| formula | symmetry | theory | result |
|---|---|---|---|
| Ga2AlBSb4 | No. 156 | LDA | elastic tensor component C33 150.8 GPa; elastic tensor component C44 30.89 GPa; isotropic Poisson ratio (VRH) 0.252; calculated Vickers hardness (empirical relation) 5.639 GPa; polycrystalline longitudinal elastic wave velocity v_l 4.542 km/s; aggregate shear-wave velocity V_S 2.616 km/s |
| HfSn4S3Se7 | No. 156 | rVV10 | elastic tensor component C33 34.74 GPa; elastic tensor component C44 9.57 GPa; isotropic Poisson ratio (VRH) 0.271 |